Computed values

- Rb₂NaSbCl₆ (P2₁/c): r²SCAN+rVV10 mean Bader charge (Rb) 0.88 e, mean Bader charge (Na) 0.88 e, mean Bader charge (Sb) 1.71 e, mean Bader charge (Cl) -0.72 e
- La₂Ir₃Ga₅ (Ibam): r2SCAN electrons per atom (filled shells, Ga 4s) 1.1, band centre from the Fermi level (filled shells, Ga 4s) -6.67 eV, electrons per atom (filled shells, Ga 4p) 2.1, band centre from the Fermi level (filled shells, Ga 4p) -3.28 eV